First-principles data

crystal; symmetry; case; theory; remark; result
film of SrAg₅(101̄0) on monoclinic Al₂O₃(100); -; -; r2SCAN+rVV10; -; "shortest nearest-neighbor distance across the interface 2.67 Å; interface dipole potential 0.169 eV"
film of LiNbO₂(0001) on TiO₂(101) [I4₁/amd]; -; -; r2SCAN+rVV10; -; "work of separation W_sep 1.26 J m⁻²; shortest nearest-neighbor distance across the interface 1.77 Å; interface dipole potential -3.43 eV"
Pm-3m KHgF3(100) on Fd-3m Ge(100); -; -; r2SCAN+rVV10; -; "work of separation W_sep 2.22 J m⁻²; shortest nearest-neighbor distance across the interface 1.79 Å; interface dipole potential 0.222 eV"
Cmc21 Cs2S3(010) on Cmc21 SrBi2Ta2O9(100); -; -; r2SCAN+rVV10 with HSE06 band edges; -; "valence band lineup (Cs₂S₃ measured from SrBi₂Ta₂O₉) 1.66 eV; conduction band lineup (Cs₂S₃ measured from SrBi₂Ta₂O₉) 0.337 eV"
monolayer WSi₂N₄ stacked on monolayer SnS₂; -; -; HSE06 with r2SCAN's spin-orbit shift; -; "computed energy gap of SnS₂ 2.46 eV; computed energy gap of WSi₂N₄ 2.73 eV"
film of Ag(111) on Na₃P(0001); -; -; r2SCAN+rVV10; this method failed a lab check: work of separation; work of separation W_sep 0.740 J m⁻²
Nb₂GaC(0001) deposited on MgSb₂O₆(101); -; -; r2SCAN+rVV10 with HSE06 band edges; this method failed a lab check: a barrier's change between two metals on one substrate; "Ec − EF at the interface 0.0263 eV; EF − Ev at the interface 3.25 eV"
orthorhombic Mg₂ZnO₃; Immm, #71; -; r2SCAN meta-GGA; -; "minimum matching area on 4H-SiC(0001) within 2% lattice mismatch 164 Å²; strain ε of the best simple epitaxial fit to 4H-SiC(0001) 3.0 %"
film of Na₂Se(111) on InAs(110); -; -; r2SCAN+rVV10; -; "work of separation W_sep 0.332 J m⁻²; shortest nearest-neighbor distance across the interface 2.75 Å; interface dipole potential -1.63 eV"
tetragonal AgAlTe₂ (silver aluminum telluride); I4̄2d, #122; -; r2SCAN meta-GGA; -; clamped-ion permittivity ε∞ computed with the r2SCAN functional 7.58
film of WN(101̄0) on RhTe(101̄0); -; -; r2SCAN+rVV10; -; "work of separation W_sep 0.530 J m⁻²; shortest nearest-neighbor distance across the interface 3.01 Å; work function of WN minus that of RhTe 0.481 eV"
monoclinic HfZr₅C₅; C2/m, #12; partner: sapphire(0001), face: (0 1 0); a learned potential, on a structure that it relaxed and DFT didn't; -; "interfacial adhesion work W_adh with α-alumina (0001) (MLIP energies and relaxed geometry, without DFT relaxation) 1.23 J m⁻²; W_adh/(2γ_film) on α-Al₂O₃(0001) from an ML potential at its own relaxed geometry without DFT relaxation 0.31; interface energy with α-Al₂O₃(0001) from a machine-learned potential, on a structure relaxed with that potential rather than DFT 2.70 J m⁻²"
orthorhombic W₃Mo₁₃; Amm2, #38; -; r2SCAN meta-GGA; -; r2SCAN-calculated adhesion work W_adh at the interface with MgO(001) 0.59 J m⁻²
orthorhombic MgZn₂S₃; Cmc2₁, #36; -; HSE06 with spin-orbit coupling where it matters, at 300 K; -; HSE06 electron DOS mass 0.23 m_e
Sc₂Se₃(001)/Ca₄As₂O(001) interface; -; -; r2SCAN+rVV10 with HSE06 band edges; -; "valence band lineup (Sc₂Se₃ measured from Ca₄As₂O) -0.585 eV; conduction band lineup (Sc₂Se₃ measured from Ca₄As₂O) -1.20 eV"
P-3m1 CaMg2Bi2(0001) on F-43m GaAs(100), fit 4; -; -; r2SCAN+rVV10; -; "work of separation W_sep 1.03 J m⁻²; shortest nearest-neighbor distance across the interface 2.54 Å; interface dipole potential -1.10 eV"
AuAl₂/GaP(001) contact; -; -; r2SCAN meta-GGA; -; interface energy per unit area 1.02 J m⁻²
Pnma GeS(100) on Fm-3m LiCl(100); -; -; r2SCAN+rVV10; -; "work of separation W_sep 0.250 J m⁻²; shortest nearest-neighbor distance across the interface 3.38 Å; interface dipole potential -0.0689 eV"
film of Na(110) on Pd(111), coincidence cell 3; -; -; r2SCAN+rVV10; -; "work of separation W_sep 1.90 J m⁻²; shortest nearest-neighbor distance across the interface 2.66 Å; work function of Na minus that of Pd -2.40 eV"
CoSi(100) deposited on SnO₂(100); -; -; r2SCAN+rVV10 with HSE06 band edges; this method failed a lab check: a barrier's change between two metals on one substrate; "Ec − EF at the interface -0.210 eV; EF − Ev at the interface 3.06 eV"
film of CuSe₂(010) on CaF₂(111); -; -; r2SCAN+rVV10; -; "shortest nearest-neighbor distance across the interface 2.91 Å; interface dipole potential 0.0703 eV"
RbGeI₃(100)/Bi₂OS₂(001) interface; -; -; r2SCAN+rVV10 with HSE06 band edges; -; "valence band lineup (RbGeI₃ measured from Bi₂OS₂) 1.32 eV; conduction band lineup (RbGeI₃ measured from Bi₂OS₂) 0.739 eV"
ZnAl₂Te₄(100)/cubic CdS(100) interface; -; -; r2SCAN+rVV10 with HSE06 band edges; -; "valence band lineup (ZnAl₂Te₄ measured from CdS) 1.18 eV; conduction band lineup (ZnAl₂Te₄ measured from CdS) 1.27 eV"
interface of Ge₀.₂₅Si₀.₇₅ with Ge₀.₆₂₅Si₀.₃₇₅, (001) orientation, at the in-plane lattice constant of Ge; -; -; HSE06+SOC; -; "conduction band lineup (Ge0.625Si0.375 measured from Ge0.25Si0.75) 0.360 eV; valence band lineup (Ge0.25Si0.75 measured from Ge0.625Si0.375) -0.177 eV; computed energy gap of Ge0.25Si0.75 0.537 eV; computed energy gap of Ge0.625Si0.375 0.719 eV"